crystal	space group	case	functional	result
Ba-Rh-Au-Zn compound Ba₄Rh₂AuZn	P6̄m2	-	r²SCAN+rVV10	dNN(Rh–Au) 2.61 Å; dNN(Rh–Zn) 2.61 Å; dNN(Ba–Rh) 3.32 Å; dNN(Ba–Zn) 3.32 Å
Li₃AgAt₄	I4̄2m	-	r²SCAN+rVV10	principal EFG component Vzz at the Ag site 0.028 ×10²¹ V/m²; η of the EFG at Ag 0.00; principal EFG component Vzz at the At site 24.0 ×10²¹ V/m²; η of the EFG at At 0.01
Ni5Zn2AlB2	P4/mbm	-	r2SCAN	unscreened plasma frequency 3.91 eV; vF,rms 3.56 ×10⁵ m/s; interconnect figure of merit ρλ 12.9 ×10⁻¹⁶ Ω m²; minimum plasma frequency 3.00 eV; maximum plasma frequency 5.29 eV; product of resistivity and electron mean free path along the most favourable axis 7.77 ×10⁻¹⁶ Ω m²
ordered Rb₀.₅K₀.₅PtO₂	Amm2	-	r2SCAN	hole effective mass along the a axis 0.44 m_0
SrIrPdGaSn	P4/nmm	119Sn Mössbauer spectrum	r2SCAN	Sn isomer shift δ (vs. CaSnO₃ or SnO₂) 1.90 mm/s; quadrupole splitting (QS) at the Sn site 0.93 mm/s; principal EFG component Vzz at the Sn site -11.3 ×10²¹ V/m²; η of the EFG at Sn 0.00
NaCO₂Cl	C2/m	-	r2SCAN	electron density-of-states effective mass 0.59 m_0; conduction band effective density of states Nc at room temperature 1.1e+19 per cm³; CB1–CB2 separation 0.71 eV; effective mass of holes 2.4 m_0; hole density-of-states effective mass 18 m_0; effective density of states in the valence band at room temperature 1.8e+21 per cm³
disodium metasilicate	Cmc2₁	-	r2SCAN	mh* along c 3.9 m_0; mh* (∥ b) 4.1 m_0; hole effective mass along the a axis 5.4 m_0
GaZr₄N₂S	P6̄m2	-	r2SCAN	E_f -1.54 eV per atom
Sr-Pd-Sn compound Sr₃Pd₄Sn₂	C2/m	-	r2SCAN	bandwidth of hyperbolic dispersion 0.53 eV; mean ε2 over 800–2500 nm (interband only, no Drude term) 25
Y₆Si₂AsSe₃	C2/m	-	r2SCAN	dNN(Y–Si) 2.82 Å; dNN(Y–As) 2.87 Å; dNN(Y–Se) 2.96 Å
K3LiAuO4	C2/c	-	r2SCAN	electron occupation of the 3p subshell per potassium atom 5.9; centre of gravity of the occupied K 3p states with respect to the Fermi energy -12.72 eV; electron occupation of the 5d subshell per gold atom 8.6; centre of gravity of the occupied Au 5d states with respect to the Fermi energy -4.72 eV; electron occupation of the 2p subshell per oxygen atom 5.1; centre of gravity of the occupied O 2p states with respect to the Fermi energy -1.82 eV
Li2Mg3Pt2Ga	P-4m2	-	r2SCAN	color coordinate L* 89; CIELAB a* -2; CIELAB yellow-blue coordinate b* 21; metric chroma C*ab 22